{"compound": "amorphous 3:1:1 indium-gallium-zinc oxide", "system": "hydroxyl's H at interstitial H (charge -1; with two electrons trapped on metals)", "method": "r²SCAN", "remark": "such values missed their lab check, which had only other elements; a learned potential made the glass; most sites may ionize in a larger cell; some sites aren't minima in HSE06; most sites include a lasting rearrangement of the glass; most sites are probably less stable than at charge +1", "size of the quadrupole coupling C_Q of ²H (mean over 33 sites) [MHz]": 0.240, "size of the quadrupole coupling C_Q of ²H (lowest of 33 sites) [MHz]": 0.134, "size of the quadrupole coupling C_Q of ²H (highest of 33 sites) [MHz]": 0.301, "scatter (1σ) of the size of the quadrupole coupling C_Q of ²H (over 33 sites) [MHz]": 0.042, "size of the quadrupole coupling C_Q of ²H (mean over the 9 sites where its O is bonded to 2 In) [MHz]": 0.259, "size of the quadrupole coupling C_Q of ²H (mean over the 10 sites where its O is bonded to 2 In and 1 Zn) [MHz]": 0.242}
{"compound": "reaction Si2H6* → SiH3SiH2* + H* on Si-terminated PtSi(011) (axes b < a < c) precovered with 3.8 CH3 per nm²", "system": "1.58 nm² cell", "method": "RPBE//rev-vdW-DF2", "remark": "not checked against measurements", "reaction energy (each species adsorbed separately) [eV]": -1.19}
{"compound": "the reaction Co(Me-amd)2(g) + 2 SiH4(g) → CoSi2(s) + 2 CH3CHNCH3(g) + 2 HCN(g) + 5 H2(g)", "system": "Me-amd: N,N'-dimethylacetamidinate", "method": "rev-vdW-DF2", "remark": "this method missed its lab check, putting depositions too far uphill", "electronic reaction energy [eV]": 0.90, "reaction free energy with each gas at 1 bar (200 °C) [eV]": -3.31, "reaction free energy with each gas at 1 bar (300 °C) [eV]": -4.07, "reaction free energy with each gas at 1 bar (400 °C) [eV]": -4.83}
{"compound": "bare α-Al2O3(0001)", "system": "C atom (bonded to H and C, and to Al of the surface) of intact adsorbed C2H2, coverage 0.73 per nm²", "method": "HSE06 ΔSCF on r²SCAN+rVV10 geometries", "remark": "not checked against measurements", "core-level C 1s binding-energy shift (relative to C bonded to H and C in gaseous C2H2) [eV]": -3.40}